DFT results

NbAu<sub>2</sub>Zn<sub>3</sub> (space group P4/mmm, no. 123), neutral Zn vacancy defect (v<sub>Zn</sub>) (next to 8 Au and 4 Zn), 24-atom cell by r2SCAN meta-GGA -> electronic DOS in a window of about ±0.4 eV centered on the Fermi energy 0.412 states/eV per atom
Y3Ru2Ni (space group P4/mmm), (110) surface, 9.5 Å film by r2SCAN meta-GGA -> electronic DOS in a window of about ±0.2 eV centered on the Fermi energy 0.826 states/eV per atom
U<sub>3</sub>Pd<sub>3</sub>Sb<sub>4</sub> (space group I-43d, no. 220) by HSE06 hybrid DFT -> theoretical largest energy gap near the Fermi level 0.807 eV, theoretical highest occupied to lowest unoccupied eigenvalue gap 0.807 eV, largest atomic spin magnetic moment 1.984 Bohr magnetons
Sc<sub>5</sub>Si<sub>3</sub> (space group P6<sub>3</sub>/mcm, no. 193), neutral Sc vacancy defect (v<sub>Sc</sub>) (15-fold site), 32-atom cell, Si-rich by SevenNet-l3i5 (machine-learned potential) -> formation energy E<sub>f</sub> 1.61 eV
MgY2S3, (100) film, about 8 Å thick ({110} on the underlying cubic axes), with Sc for the outermost Y by HSE06 hybrid DFT -> theoretical VBM–CBM gap 0.00 eV
YTiSi2O7 (space group C2), neutral O vacancy (site 2 of 4), 33-atom cell by r2SCAN meta-GGA -> total magnetic moment per cell 3 Bohr magnetons, largest atomic spin magnetic moment 0.771 Bohr magnetons
(11-20)-oriented CdGeTeO<sub>6</sub> surface (space group P312, no. 149), 10.1 Å film by r2SCAN meta-GGA -> surface energy σ 1.47 J/m^2
silver metaborate (space group C2/c, no. 15) by r2SCAN meta-GGA -> formation energy from the elements -1.63 eV/atom
Pd<sub>3</sub>Tl<sub>2</sub>Se<sub>2</sub> (space group R-3m, no. 166) by GGA-PBEsol -> electronic DOS in a window of about ±0.4 eV centered on the Fermi energy 0.503 states/eV per atom
TaCuAl6 (space group P4/mmm), Mn substituting for Cu, 1 in 4 by r2SCAN meta-GGA -> electronic DOS in a window of about ±0.4 eV centered on the Fermi energy 0.448 states/eV per atom
Ag<sub>2</sub>SiTe<sub>3</sub> (space group Cc, no. 9) by MS0 -> theoretical VBM–CBM gap 0.53 eV
(100)-oriented LaYO<sub>2</sub>Te surface (space group I4mm, no. 107), 4.0 Å film by r²SCAN+rVV10 -> conduction band minimum below the vacuum level 1.68 eV